NaRh2As2 (I4/mmm)
functional: r²SCAN
formation energy: -0.62 eV atom⁻¹

CaPdIn (P-62m)
functional: r²SCAN
magnetic moment per atom: 0.00 μB/atom

Er5Ga3 (P6_3/mcm, hexagonal)
functional: r²SCAN
remark: 4f moments left out
largest local moment: 0.06 μB
J_s: 0.05 T
abs(P(E_F)): 0.0 %

Li3CuSi (P-6m2, hexagonal)
functional: r2SCAN+rVV10
formation energy: -0.13 eV atom⁻¹

NaSrFeF6 (P3, trigonal)
functional: r2SCAN+U
formation energy: -3.25 eV atom⁻¹

TlPb2Nb3O10 (C2/m, monoclinic)
functional: r2SCAN, averaged at 300 K
direction-averaged hole mass: 20.59 mₑ

ThIr3B2 (P6/mmm, hexagonal)
functional: r²SCAN
largest local moment: 0.11 μB
J_s: 0.03 T
abs(P(E_F)): 11 %

LaScBe4C4 (P4/mmm, tetragonal)
functional: r²SCAN
energy relative to the most stable decomposition products: 78 meV/atom
DOS at the Fermi level: 0.29 per eV per atom